We ran GGA-PBEsol on a slab cut parallel to the (010) plane of Zn₂Al₃ (thickness ≈ 14 Å, indexed as {110} in the underlying cubic cell) and found that its cell parameter a is 2.783 angstrom, its lattice constant b is 4.809 angstrom, its avg. NN distance rNN is 2.749 angstrom and its vertical distance between the top and bottom atoms is 12.53 angstrom.